Computed values

bixbyite In2O3 (Ia-3), Sn on In's site next to interstitial O, charge 0, spin 1/2, on the In site with 6 O at a mean 2.19 Å, about C1 symmetry, nucleus: In with 6 O at 2.09 to 2.21 Å, 3.84 Å from the atom with the most spin
functional: HSE06 hybrid DFT
remark: this charge is never the stable one; the isotropic part lacks core polarization
principal ¹¹⁵In hyperfine value (smallest in size): -33.6 MHz
principal ¹¹⁵In hyperfine value (middle in size): -44.9 MHz
principal ¹¹⁵In hyperfine value (largest in size): -45.2 MHz